Simulation summary

Boltzmann equation in PET-MAD, on a structure that the potential relaxed and DFT didn't run on Hg4BeTe5 in I-4, temperature: 300 finished: mean phonon thermal conductivity κph at 300 K from the Peierls-Boltzmann equation with a learned interatomic potential = 1.12 W/(m K), average isotopically pure lattice thermal conductivity at 300 K (BTE, machine-learning potential) = 1.12 W/(m K), average fractional linewidth Γ/ω at T = 300 K from the phonon BTE with an ML potential = 5.35 %, coherence (tunnelling) conductivity normalised to total κL at 300 K (BTE, MLIP force constants) = 7.48 %, relative contribution of four-phonon processes to the scattering of heat-carrying modes at 300 K, from the Boltzmann transport equation with a machine-learned potential = 25.3 %, phonon mean free path at 50% cumulative lattice thermal conductivity at 300 K (BTE, machine-learning potential) = 141.7 nm
r2SCAN run on Lu2O3 in Ia-3 finished: bulk elastic modulus = 163 GPa [experiment: bulk modulus = 138.96 GPa (Mn2O3 type, polycrystal, 293 K, isothermal, 96% dense, resonance)]
r2SCAN run on (101) Sc2TcNi surface in P4/mmm finished: surface energy = 1.61 J/m2
phonons alone in r2SCAN, at 300 K run on ScMg3B8 in Fmmm finished: electron MFP at 300 K from r²SCAN = 8.4 nm
strained cells' levels (r2SCAN, without spin-orbit coupling) run on PbCu2O2 in C2/c, temperature: 600, bands: hse06, carriers: holes, doping: 19 finished: hole deformation potential = 1.3 eV
r2SCAN run on Rb2Zn2Sb2I in I4/mmm finished: enthalpy of formation = -0.72 eV/atom
r2SCAN run on ZnGa2SnP4 in P-42m finished: calculated energy gap = 1.10 eV
r2SCAN run on Zr6S in F222 finished: net magnetization = 0.00 μB/atom
r2SCAN run on strontium zinc oxide (SrZnO2) in Pnma, temperature: 300 finished: phonon thermal conductivity κph in the direction where it is highest, from the Boltzmann equation with r2SCAN at 300 K = 6.38 W/(m K), Tr(κL)/3 of the isotopically pure material at 300 K (BTE, r2SCAN functional) = 5.23 W/(m K), four-phonon scattering rate of heat-carrying phonons normalized to their total rate at 300 K (Boltzmann equation, r2SCAN functional) = 5.9 %, thermal-conductivity-weighted median phonon mean free path at 300 K from r2SCAN BTE calculations = 24.9 nm, BTE-calculated LTC along the a axis at 300 K using r2SCAN = 5.22 W/(m K), r2SCAN lattice thermal conductivity κL in the b direction at 300 K from the phonon Boltzmann equation = 6.38 W/(m K)
PBEsol run on LiFeP in P4/nmm finished: shear modulus G = 54 GPa, Young's modulus E = 133 GPa
r2SCAN run on Ga2Al3SeI8Br in P1 finished: D_calc = 3.45 g cm⁻³, decomposition energy ΔEd (compound minus competing phases) = 22 meV/atom, cohesive energy of the solid = 2.75 eV/atom
phonons alone in r2SCAN, at 300 K run on La2ZnO2 in I4/mmm finished: electron MFP at 300 K (r²SCAN, incl. SOC correction if any) = 4.4 nm, ρph(300 K) from r2SCAN with any SOC correction = 65.16 micro-ohm cm
r2SCAN+rVV10 run on (210) Ba2HgTaO6 surface in Fm-3m finished: E_vac − EF = 5.62 eV
Boltzmann equation in PET-MAD, on a structure that the potential relaxed and DFT didn't run on Zn3MoN4 in P-43m, temperature: 300 finished: coherence (tunnelling) conductivity normalised to total κL at 300 K (BTE, MLIP force constants) = 0.99 %, relative contribution of four-phonon processes to the scattering of heat-carrying modes at 300 K, from the Boltzmann transport equation with a machine-learned potential = 7.5 %, phonon mean free path at 50% cumulative lattice thermal conductivity at 300 K (BTE, machine-learning potential) = 217.3 nm, κ_lat (a axis, 300 K, MLIP-BTE) = 45.22 W/(m K), phononic thermal conductivity κph parallel to the crystallographic b axis at 300 K from the BTE with a machine learning potential (MLP) = 45.22 W/(m K), lattice thermal conductivity along [001] at 300 K obtained by solving the BTE with MLIP force constants = 45.22 W/(m K)
AMSET (on r2SCAN's bands) run on wurtzite AlN in P63mc, wavelength: 193, thickness: 2000, diameter: 80, bias: 5, gap: HSE06, bands: semilocal finished: μn (photodiode) = 815.2 cm²/Vs, hole drift mobility in the photodiode = 83.7 cm²/Vs
HSE06 run on GaHfNbO6 in I-4 finished: calculated min. direct gap = 3.98 eV, D_calc = 7.06 g cm⁻³, decomposition energy ΔEd (compound minus competing phases) = 65 meV/atom
r2SCAN run on scandium arsenate (ScAsO4) in Cmcm finished: calculated energy gap = 3.62 eV
r2SCAN run on Zr4CN3 in P3m1, spin-orbit: if heavy finished: ρph(300 K) along the best-conducting direction (r2SCAN, SOC-corrected where applicable) = 32.20 micro-ohm cm, r2SCAN electrical resistivity anisotropy ratio (max/min, including any SOC correction) = 1.62, ρph(77 K) from Ziman's formula (r2SCAN, with any SOC correction) = 3.23 micro-ohm cm, temperature coefficient of the phonon-limited resistivity at 300 K (r2SCAN, with any spin-orbit correction) = 0.450 % per K, electron Drude lifetime τD at T = 300 K from r2SCAN, with spin–orbit correction if any = 7.8 fs, r2SCAN plasma energy including any spin-orbit correction = 3.80 eV
r2SCAN+rVV10 run on CsFeAlH6 in P-3m1, (11-20) surface, no spin finished: surface energy = 0.17 J/m2
PBEsol run on CaIrSi2P in I4mm finished: shear modulus G = 61 GPa, Young's modulus E = 157 GPa
phonons alone in PBEsol, with the spins held in order, at 300 K run on Co2Ni in Cmcm finished: intrinsic (phonon-limited) resistivity ρ at 300 K = 2.45 micro-ohm cm, electronic mean free path ℓ (300 K, phonon scattering only) = 64.3 nm
r2SCAN+rVV10 run on V2O5 in P4/n, temperature: 300 finished: phonon thermal conductivity κph in the direction where it is highest, from the Boltzmann equation with r2SCAN at 300 K = 4.90 W/(m K), Tr(κL)/3 of the isotopically pure material at 300 K (BTE, r2SCAN functional) = 3.85 W/(m K), four-phonon scattering rate of heat-carrying phonons normalized to their total rate at 300 K (Boltzmann equation, r2SCAN functional) = 17.0 %, thermal-conductivity-weighted median phonon mean free path at 300 K from r2SCAN BTE calculations = 5.2 nm, BTE-calculated LTC along the a axis at 300 K using r2SCAN = 4.90 W/(m K), r2SCAN lattice thermal conductivity κL in the b direction at 300 K from the phonon Boltzmann equation = 4.90 W/(m K) [experiment: V2O5 (Pmmn): thermal conductivity = 4.4 W/(m K) (298 K)]
DD-RSH-CAM with spin-orbit coupling run on GaAlO3 in Cc finished: calculated lowest direct band-to-band transition energy minus band gap in DD-RSH-CAM = 0.00 eV
r2SCAN run on ZrSnO4 in Cmmm, temperature: 300, grain: 20 finished: r2SCAN BTE lattice thermal conductivity along c at 300 K = 39.37 W/(m K)